Calculated properties

At the DFT-PBEsol level, Cd₂PI in No. 156 (+3% uniaxial strain along [11-20]) shows a unit cell dimension a of 4.330 angstrom, a c-axis lattice parameter of 7.530 angstrom, a D_calc of 5.084 g/cm^3, an average nearest-neighbour interatomic distance of 2.595 angstrom, a min. I–1NN distance of 2.964 angstrom and a maximum distance from I to its first-shell neighbors of 2.986 angstrom.